Calculated properties

With ωB97M-V//ωB97X-D3(BJ), we obtain for the gas-phase dissociation ZnMe(OSiMe3)⁺ → Zn(OSiMe3) + CH3⁺ (remark: not checked against measurements) a ΔE_diss(0 K) of 4.29 eV.
Calculations on the breakup of free TeCl(SH)⁺ into the SH⁺ fragment ion and its neutral partner TeCl with ωB97M-V//ωB97X-D3(BJ) (remark: not checked against measurements) yield a ΔE_diss(0 K) of 3.97 eV.
With ωB97M-V//ωB97X-D3(BJ), we obtain for the gas-phase dissociation AlMe(OSiH3)⁻ → AlMe + SiH3O⁻ (remark: not checked against measurements) a ΔE_diss(0 K) of 2.25 eV.
Calculations on the unimolecular gas-phase decomposition of the rearranged CHF2O monocation to CHF2 + O⁺ (parent molecule: difluoromethoxy radical) with ωB97M-V//ωB97X-D3(BJ) (remark: not checked against measurements; unsure, as CCSD(T) disagrees) yield a ΔE_diss(0 K) of 10.81 eV.